First-principles data

| crystal | case | functional | result |
|---|---|---|---|
| intermediate in the gas-phase ligand metathesis RuCl2(CO)3 + BH3 → RuHCl(CO)3 + BH2Cl | singlet, with both the old and the new bonds | ωB97X-D3(BJ) | ΔS with respect to the free reactants at 298 K and 1 bar -156.1 J/(mol K); length of the additional Ru-B bond between the two reactants 2.46 Å; MBO of the extra Ru–B bond between the two reactants 0.22; Hirshfeld fragment charge (first reactant) 0.19 e |
| complex of Al(CH3)Cl2 with Al(CH3)2Cl formed when AlCl3 and Al(CH3)3 exchange ligands in the gas phase | singlet | ωB97X-D3(BJ) | ΔS with respect to the free reactants at 298 K and 1 bar -162.6 J/(mol K); length of the additional Cl-Al bond between the two reactants 2.31 Å; MBO of the extra Cl–Al bond between the two reactants 0.59; Hirshfeld fragment charge (first reactant) 0.05 e |
| reactant complex of the gas-phase reaction Hf(CH3)2Cp2 + Si(OH)(CH3)(OSiH3)2 → Hf(OSi(CH3)(OSiH3)2)(CH3)2Cp + CpH | singlet; second reactant: a molecular model of a silanol beside a methyl; surface modeled: a low-k organosilicate | ωB97X-D3(BJ) | ΔS with respect to the free reactants at 298 K and 1 bar -195.7 J/(mol K); Hirshfeld fragment charge (first reactant) 0.04 e |
| reactant complex of the gas-phase reaction Si(CH3)3(N(CH3)2) + Si(NH2)(OSiH3)3 → Si(CH3)3(NHSi(OSiH3)3) + HN(CH3)2 | singlet; second reactant: a molecular model of an amino group on oxide; surface modeled: silicon oxynitride | ωB97X-D3(BJ) | ΔS with respect to the free reactants at 298 K and 1 bar -202.5 J/(mol K); Hirshfeld fragment charge (first reactant) 0.08 e |
| intermediate of the gas-phase ligand exchange Ru(Me-amd)2(CO)2 + Al(CH3)3 → Ru(Me-amd)(CH3)(CO)2 + Al(Me-amd)(CH3)2 | singlet, with both the old and the new bonds; Me-amd: N,N'-dimethylacetamidinate | ωB97X-D3(BJ) | ΔS with respect to the free reactants at 298 K and 1 bar -227.5 J/(mol K); Hirshfeld fragment charge (first reactant) 0.07 e |
| complex formed between Al(CH3)3 and HOSiH2OSiH2OH in the gas phase before they react to yield Al(OSiH2OSiH2OH)(CH3)2 and CH4 | singlet; path: proton relay through the neighboring OH; second reactant: a molecular model of a pair of neighbouring silanols; surface modeled: silica | ωB97X-D3(BJ) | ΔS with respect to the free reactants at 298 K and 1 bar -187.5 J/(mol K); Hirshfeld fragment charge (first reactant) -0.22 e |
| reactant complex of the gas-phase oxidative addition Ru(dmbd)(CO)2 + H2O → RuH(dmbd)(OH)(CO)2 | singlet; dmbd: 2,3-dimethylbutadiene | ωB97X-D3(BJ) | ΔS with respect to the free reactants at 298 K and 1 bar -139.2 J/(mol K); Hirshfeld fragment charge (first reactant) -0.17 e |
| CuI···CH3OH precursor complex on the gas-phase protolysis pathway to Cu(CH3O) + HI | singlet | ωB97X-D3(BJ) | ΔS with respect to the free reactants at 298 K and 1 bar -129.7 J/(mol K); Hirshfeld fragment charge (first reactant) -0.21 e |
| intermediate of the gas-phase ligand exchange Rh(acac)(cod) + Al(CH3)3 → Rh(CH3)(cod) + Al(acac)(CH3)2 | singlet, with both the old and the new bonds; acac: acetylacetonate, cod: 1,5-cyclooctadiene | ωB97X-D3(BJ) | ΔS with respect to the free reactants at 298 K and 1 bar -198.1 J/(mol K); length of the additional Rh-Al bond between the two reactants 2.64 Å; MBO of the extra Rh–Al bond between the two reactants 0.25; Hirshfeld fragment charge (first reactant) 0.20 e |
| TiI4·CH3CH(CH3)OH adduct preceding gas-phase protolysis to Ti(CH3CH(CH3)O)I3 and HI | singlet | ωB97X-D3(BJ) | ΔS with respect to the free reactants at 298 K and 1 bar -164.3 J/(mol K); Hirshfeld fragment charge (first reactant) -0.20 e |
| the product complex of the gas-phase reaction HfCpCl3 + SiH(OSiH3)3 → HfHCl3 + Si(OSiH3)3(cyclo[CHCHCHCHCH]) | singlet; second reactant: a molecular model of a hydride; surface modeled: silica | ωB97X-D3(BJ) | ΔS with respect to the free reactants at 298 K and 1 bar -217.7 J/(mol K); length of the additional Hf-Si bond between the two reactants 3.04 Å; MBO of the extra Hf–Si bond between the two reactants 0.20; length of the additional Hf-O bond between the two reactants 2.17 Å; MBO of the extra Hf–O bond between the two reactants 0.44; Hirshfeld fragment charge (first reactant) 0.06 e |
| the product complex of the gas-phase ligand exchange BCl3 + Al(C2H5)3 → BCl2CH2CH3 + Al(C2H5)2Cl | singlet | ωB97X-D3(BJ) | ΔS with respect to the free reactants at 298 K and 1 bar -181.7 J/(mol K); length of the additional Cl-Al bond between the two reactants 2.31 Å; MBO of the extra Cl–Al bond between the two reactants 0.61; Hirshfeld fragment charge (first reactant) -0.01 e |
| complex of SiCl3CH2CH3 with AlH(C2H5)2 formed when SiHCl3 and Al(C2H5)3 exchange ligands in the gas phase | singlet | ωB97X-D3(BJ) | ΔS with respect to the free reactants at 298 K and 1 bar -175.2 J/(mol K); length of the additional Cl-Al bond between the two reactants 2.65 Å; MBO of the extra Cl–Al bond between the two reactants 0.25; Hirshfeld fragment charge (first reactant) 0.05 e |
| complex of Rh(C2H5)(CO)2 with Zn(C2H5)Cl formed when RhCl(CO)2 and Zn(C2H5)2 exchange ligands in the gas phase | singlet | ωB97X-D3(BJ) | ΔS with respect to the free reactants at 298 K and 1 bar -184.0 J/(mol K); length of the additional Rh-Zn bond between the two reactants 2.49 Å; MBO of the extra Rh–Zn bond between the two reactants 0.29; Hirshfeld fragment charge (first reactant) -0.07 e |
| initial complex of Al(C2H5)3 with SiH2Cl2 on the gas-phase ligand-exchange pathway to Al(C2H5)2Cl + SiH2ClCH2CH3 | singlet | ωB97X-D3(BJ) | ΔS with respect to the free reactants at 298 K and 1 bar -163.9 J/(mol K); Hirshfeld fragment charge (first reactant) -0.19 e |
| initial complex of SiH2I2 with AlCl3 on the gas-phase ligand-exchange pathway to SiHClI2 + AlHCl2 | singlet | ωB97X-D3(BJ) | ΔS with respect to the free reactants at 298 K and 1 bar -152.1 J/(mol K); length of the additional I-Al bond between the two reactants 2.72 Å; MBO of the extra I–Al bond between the two reactants 0.50; Hirshfeld fragment charge (first reactant) 0.29 e |